1. SrNiSiN(100) [P4/nmm, no. 129], 3.7 Å thin film: DFT (PBEsol) work function φ 2.8 eV